Simulation summary

1. CrIrNi [P21/m], (010) surface, 6.2 Å film: PBEsol surface energy γ 2.79 J/m2
2. zirconium tritelluride [No. 11]: r²SCAN N(E) within ~0.4 eV of E_F 0.278 states/eV per atom